Calculated properties

* trigonal SbGaN2 (P3m1): PBE mass density 5.358 g/cc, avg. NN distance rNN 2.033 angstrom, a 3.264 angstrom, lattice parameter c 7.372 angstrom, mean bond length between the Sb site and its 4 nearest neighbours 2.441 angstrom
* Mo4S3Te5 (Pm), +3% biaxial strain in the (001) plane: vdW-DF-cx theoretical energy gap 0.00 eV
* tetragonal LuSiGeNbO8 (I-4m2), at a pressure of 2 GPa: PBE minimum optical phonon frequency ω_min at the Γ point (imaginary modes negative) 102.3 cm⁻¹, relative permittivity εr (electronic contribution, averaged over directions) 4.676, direction-averaged n(0) 2.162, optical birefringence (extraordinary minus ordinary) 0.092
* rhombohedral Ta2Nb2WC5 (R-3m), -1% biaxial strain parallel to (0001): PBEsol (remark: doubtful: the k-mesh, or the interpolation on it, may be too coarse) N(E) within ~0.2 eV of EF 0.356 states/eV per atom